Simulation summary

* As1 Ga6 P3 Sb2 [P1], gallium-site cadmium (site 1 of 3), 1/18 substitution: r²SCAN+D4 (remark: doubtful: it includes the strain energy of another functional's geometry) ΔE_sub 1.05 eV